Computed values

r²SCAN predicts that La4Pd (I4/m) has an absorption cross section per particle volume (C_abs/V) for a small sphere immersed in water, 400 to 700 nm of 19 μm²/μm³ and an absorption cross section per particle volume (C_abs/V) for a small sphere immersed in water, 700 to 1350 nm of 4.2 μm²/μm³.